{"compound": "ZnK2F2Cl2", "space_group": "#139", "method": "PET-MAD-S 1.6 (machine-learned potential)", "enthalpy of formation [eV per atom]": -2.29}
{"compound": "ZnMgO2", "space_group": "#8", "method": "PBE+D3(BJ)", "hole effective mass mh* harmonically averaged over directions [m0]": 0.869}